Within r²SCAN, SrPtAs [P63/mmc] (r2SCAN structure) is found to have a ballistic conductance per area (across the (0001) plane) of 0.158 ×10¹⁵ S/m², a ballistic conductance per area (across the (10-10) plane) of 0.597 ×10¹⁵ S/m², a ballistic conductance per area (across the (11-20) plane) of 0.619 ×10¹⁵ S/m² and a ballistic conductance per area (across the (10-11) plane) of 0.558 ×10¹⁵ S/m². Within HSE06, B2 RuAl (remark: not checked against measurements; this method has a lower state, which isn't used) is found to have a ballistic conductance per area (across the (001) plane) of 1.22 ×10¹⁵ S/m², a ballistic conductance per area (across the (110) plane) of 1.31 ×10¹⁵ S/m², a ballistic conductance per area (across the (111) plane) of 1.34 ×10¹⁵ S/m² and a ballistic conductance per area (mean over all planes) of 1.29 ×10¹⁵ S/m². Hf3P2 [Pnma] (r2SCAN structure, axes b < c < a) was studied in LAK, where its ballistic conductance per area (across the (001) plane) equals 0.268 ×10¹⁵ S/m², its ballistic conductance per area (across the (100) plane) equals 0.259 ×10¹⁵ S/m², its ballistic conductance per area (across the (010) plane) equals 0.249 ×10¹⁵ S/m², its ballistic conductance per area (across the (110) plane) equals 0.251 ×10¹⁵ S/m², its ballistic conductance per area (across the (101) plane) equals 0.269 ×10¹⁵ S/m² and its ballistic conductance per area (across the (011) plane) equals 0.256 ×10¹⁵ S/m². Within LAK, Au2ScAl [Fm-3m] (r2SCAN structure) is found to have a ballistic conductance per area (across the (001) plane) of 0.677 ×10¹⁵ S/m², a ballistic conductance per area (across the (110) plane) of 0.701 ×10¹⁵ S/m² and a ballistic conductance per area (across the (111) plane) of 0.748 ×10¹⁵ S/m². ScRhSi2 [Pnma] (at the r2SCAN equilibrium geometry, lattice constants ordered b < a < c) was studied in r²SCAN, where its ballistic conductance per area (across the (111) plane) equals 0.242 ×10¹⁵ S/m². LuPt2B [P6222] (r2SCAN structure) was studied in LAK, where its ballistic conductance per area (across the (0001) plane) equals 0.130 ×10¹⁵ S/m², its ballistic conductance per area (across the (10-10) plane) equals 0.117 ×10¹⁵ S/m², its ballistic conductance per area (across the (11-20) plane) equals 0.115 ×10¹⁵ S/m² and its ballistic conductance per area (across the (10-11) plane) equals 0.127 ×10¹⁵ S/m². Within HSE06, NiPd2Te2 [Ibam] (r²SCAN meta-GGA geometry, axes labelled b, a, c from longest to shortest) is found to have a ballistic conductance per area (across the (001) plane) of 0.410 ×10¹⁵ S/m², a ballistic conductance per area (across the (100) plane) of 0.399 ×10¹⁵ S/m², a ballistic conductance per area (across the (010) plane) of 0.448 ×10¹⁵ S/m², a ballistic conductance per area (across the (110) plane) of 0.429 ×10¹⁵ S/m², a ballistic conductance per area (across the (101) plane) of 0.410 ×10¹⁵ S/m² and a ballistic conductance per area (across the (011) plane) of 0.426 ×10¹⁵ S/m². Pd2Tl [Pnma] (at the r2SCAN equilibrium geometry, lattice constants ordered b < a < c) was studied in LAK, where its ballistic conductance per area (across the (111) plane) equals 0.520 ×10¹⁵ S/m². Within r2SCAN + SOC, RhPb2 [I4/mcm] (geometry optimized at the r²SCAN level) is found to have a ballistic conductance per area (across the (001) plane) of 0.363 ×10¹⁵ S/m², a ballistic conductance per area (across the (100) plane) of 0.396 ×10¹⁵ S/m², a ballistic conductance per area (across the (110) plane) of 0.407 ×10¹⁵ S/m², a ballistic conductance per area (across the (101) plane) of 0.382 ×10¹⁵ S/m² and a ballistic conductance per area (across the (111) plane) of 0.385 ×10¹⁵ S/m². Within HSE06, 9R Li [R-3m] (r2SCAN structure) is found to have a ballistic conductance per area (across the (0001) plane) of 0.786 ×10¹⁵ S/m², a ballistic conductance per area (across the (10-10) plane) of 0.755 ×10¹⁵ S/m², a ballistic conductance per area (across the (11-20) plane) of 0.778 ×10¹⁵ S/m² and a ballistic conductance per area (across the (10-11) plane) of 0.755 ×10¹⁵ S/m². LiPt7 [Fm-3m] was studied in r2SCAN + SOC (remark: not checked against measurements), where its ballistic conductance per area (across the (001) plane) equals 1.18 ×10¹⁵ S/m², its ballistic conductance per area (across the (110) plane) equals 1.20 ×10¹⁵ S/m², its ballistic conductance per area (across the (111) plane) equals 1.15 ×10¹⁵ S/m² and its ballistic conductance per area (mean over all planes) equals 1.19 ×10¹⁵ S/m². Li2AuGe [F-43m] (r2SCAN structure) was studied in PBEsol, where its ballistic conductance per area (across the (001) plane) equals 0.683 ×10¹⁵ S/m², its ballistic conductance per area (across the (110) plane) equals 0.677 ×10¹⁵ S/m² and its ballistic conductance per area (across the (111) plane) equals 0.688 ×10¹⁵ S/m². LaIrIn2 [Cmcm] (crystal structure from r2SCAN, cell edges a, c, b in order of increasing length) was studied in r²SCAN, where its ballistic conductance per area (across the (001) plane) equals 0.425 ×10¹⁵ S/m², its ballistic conductance per area (across the (100) plane) equals 0.382 ×10¹⁵ S/m², its ballistic conductance per area (across the (010) plane) equals 0.362 ×10¹⁵ S/m², its ballistic conductance per area (across the (110) plane) equals 0.388 ×10¹⁵ S/m², its ballistic conductance per area (across the (101) plane) equals 0.401 ×10¹⁵ S/m² and its ballistic conductance per area (across the (011) plane) equals 0.425 ×10¹⁵ S/m². Within LAK, SrPd2Sb2 [P4/nmm] (geometry optimized at the r²SCAN level) is found to have a ballistic conductance per area (across the (001) plane) of 0.237 ×10¹⁵ S/m², a ballistic conductance per area (across the (100) plane) of 0.472 ×10¹⁵ S/m², a ballistic conductance per area (across the (110) plane) of 0.481 ×10¹⁵ S/m², a ballistic conductance per area (across the (101) plane) of 0.448 ×10¹⁵ S/m² and a ballistic conductance per area (across the (111) plane) of 0.465 ×10¹⁵ S/m². orthorhombic BaNi2P4 (r2SCAN-optimized geometry with lattice parameters a < b < c) was studied in PBEsol, where its ballistic conductance per area (across the (111) plane) equals 0.357 ×10¹⁵ S/m². Within PBEsol, La2Ir7 [R-3m] (geometry optimized at the r²SCAN level) is found to have a ballistic conductance per area (across the (0001) plane) of 0.387 ×10¹⁵ S/m², a ballistic conductance per area (across the (10-10) plane) of 0.492 ×10¹⁵ S/m², a ballistic conductance per area (across the (11-20) plane) of 0.502 ×10¹⁵ S/m² and a ballistic conductance per area (across the (10-11) plane) of 0.493 ×10¹⁵ S/m².